First-principles data

the gas-phase dissociative electron attachment e⁻ + InH2(NHtBu) → InH(NHtBu)⁻ + H
functional: CCSD(T)//ωB97X-D3(BJ)
remark: not checked against measurements
reaction threshold energy from thermochemistry at 0 K: 1.40 eV

gas-phase dissociative ionization e⁻ + TeMeCl → TeMe⁺ + Cl + 2 e⁻
functional: PBE0-D3(BJ)//ωB97X-D3(BJ)
remark: not checked against measurements
reaction threshold energy from thermochemistry at 0 K: 10.97 eV

reaction CF3OCH3(g) + e⁻ → CF3OCH2⁺(g) + H⁻(g) + e⁻, parent molecule: methyl trifluoromethyl ether
functional: CCSD(T)//ωB97X-D3(BJ)
remark: not checked against measurements
reaction threshold energy from thermochemistry at 0 K: 11.65 eV

gas-phase dissociative ionization e⁻ + Ni(C2Me2)(CO)2 → Ni(C2Me2)(CO) + CO⁺ + 2 e⁻, C2Me2: 2-butyne
functional: B2GP-PLYP-D3(BJ)//ωB97X-D3(BJ)
remark: not checked against measurements
reaction threshold energy from thermochemistry at 0 K: 15.85 eV

SiH2(OCH2CF3) + H⁺ + 2e⁻ channel in the electron ionization of gas-phase SiH3(OCH2CF3)
functional: PBE0-D3(BJ)//ωB97X-D3(BJ)
remark: not checked against measurements
reaction threshold energy from thermochemistry at 0 K: 17.35 eV

the gas-phase dissociative electron attachment e⁻ + 2-C5F8 → CF3CFCCCF3 + F⁻, parent molecule: octafluoro-2-pentyne
functional: r2SCAN-D4//ωB97X-D3(BJ)
remark: not checked against measurements
reaction threshold energy from thermochemistry at 0 K: 0.87 eV

gas-phase dissociative electron attachment e⁻ + aniline → C6H6N (SMILES [NH]c1ccccc1) + H⁻
functional: r2SCAN-D4//ωB97X-D3(BJ)
remark: not checked against measurements
reaction threshold energy from thermochemistry at 0 K: 3.03 eV

the gas-phase dissociative electron attachment e⁻ + AlCl3(OH2) → AlCl3⁻ + H2O
functional: r2SCAN-D4//ωB97X-D3(BJ)
remark: not checked against measurements
reaction threshold energy from thermochemistry at 0 K: -0.33 eV

CF3CH2 + H⁺ + 2e⁻ channel in the electron ionization of gas-phase CH3CF3, parent molecule: 1,1,1-trifluoroethane
functional: r2SCAN-D4//ωB97X-D3(BJ)
reaction threshold energy from thermochemistry at 0 K: 17.88 eV

gas-phase dissociative electron attachment e⁻ + InHMe2 → InHMe⁻ + CH3
functional: ωB97M-V//ωB97X-D3(BJ)
remark: not checked against measurements
reaction threshold energy from thermochemistry at 0 K: 1.49 eV

the gas-phase dissociative electron attachment e⁻ + Co(CO)2(NO)(CNMe) → Co(CO)2(NO) + CNMe⁻ (as loosely held pieces), CNMe: methyl isocyanide
functional: r2SCAN-D4//ωB97X-D3(BJ)
remark: not checked against measurements
reaction threshold energy from thermochemistry at 0 K: 2.09 eV

the gas-phase dissociative ionization e⁻ + InMe2(SiMe3) → InMe(SiMe3) + CH3⁺ + 2 e⁻
functional: ωB97M-V//ωB97X-D3(BJ)
remark: not checked against measurements
reaction threshold energy from thermochemistry at 0 K: 12.43 eV

Br-atom loss on electron ionization of gaseous SbFBr (products: SbF⁺ + Br + 2 e⁻)
functional: ωB97M-V//ωB97X-D3(BJ)
remark: not checked against measurements
reaction threshold energy from thermochemistry at 0 K: 11.29 eV

the gas-phase ion-pair formation e⁻ + TeMe(SiH3) → TeMe⁻ + SiH3⁺ + e⁻
functional: CCSD(T)//ωB97X-D3(BJ)
remark: not checked against measurements
reaction threshold energy from thermochemistry at 0 K: 8.99 eV

gas-phase ion-pair formation e⁻ + MoCpF → MoCp⁺ + F⁻ + e⁻
functional: CCSD(T)//ωB97X-D3(BJ)
remark: not checked against measurements; some of this molecule's thresholds have a large triples correction
reaction threshold energy from thermochemistry at 0 K: 9.01 eV

neutral loss of NH2 on electron ionization of gaseous P(NH2)2 (products: P(NH2)⁺ + NH2 + 2 e⁻)
functional: ωB97M-V//ωB97X-D3(BJ)
remark: not checked against measurements
reaction threshold energy from thermochemistry at 0 K: 10.75 eV